the a-Al2O3/Bi3Ir interface was studied in r²SCAN with HSE06 band edges (remark: a learned potential made the glass; doubtful), where its p-SBH equals 4.163 eV.
Within r²SCAN with HSE06 band edges, the a-ZrO2/largely disordered AgZr interface, with 4.5 interfacial O atoms per nm² (remark: a learned potential made the glass; doubtful) is found to have a p-SBH of 4.29 eV.
the a-HfSiO4/Nb3Zr interface was studied in r²SCAN with HSE06 band edges (remark: a learned potential made the glass; doubtful), where its p-SBH equals 4.816 eV.
Within r²SCAN with HSE06 band edges, Fe3Sc on amorphous ZrO2 (remark: a learned potential made the glass; doubtful) is found to have a p-SBH of 4.256 eV.
Within r²SCAN with HSE06 band edges, the a-ZrO2/La3Nb interface (remark: a learned potential made the glass; doubtful) is found to have a p-SBH of 4.292 eV.
Within r²SCAN with HSE06 band edges, the a-ZrO2/crystalline Ni interface, with 4.5 interfacial O atoms per nm² (remark: a learned potential made the glass; doubtful) is found to have a p-SBH of 2.583 eV.
the a-ZrO2/crystalline Ta3Hf interface, with 2 interfacial O atoms per nm² was studied in r²SCAN with HSE06 band edges (remark: a learned potential made the glass; doubtful), where its p-SBH equals 4.199 eV.
the a-ZrO2/crystalline TiZrN2 interface, with 4.5 interfacial O atoms per nm² was studied in r²SCAN with HSE06 band edges (remark: a learned potential made the glass; doubtful), where its p-SBH equals 3.394 eV.
the a-Al2O3/crystalline NbTi interface, with 2 interfacial O atoms per nm² was studied in r²SCAN with HSE06 band edges (remark: a learned potential made the glass; doubtful), where its p-SBH equals 4.493 eV.
a film of a-Y0.6Mg0.4O1.3 on 4H-SiC was studied in r²SCAN with hybrid band edges (remark: a learned potential made the glass), where its barrier height for holes going from 4H-SiC to Y0.6Mg0.4O1.3 equals 2.368 eV.
the a-SiO2/Al3Re interface was studied in r²SCAN with HSE06 band edges (remark: a learned potential made the glass; doubtful), where its p-SBH equals 5.34 eV.
Within r²SCAN with HSE06 band edges, Ru3Tc on amorphous ZrO2 (remark: a learned potential made the glass; doubtful) is found to have a p-SBH of 3.534 eV.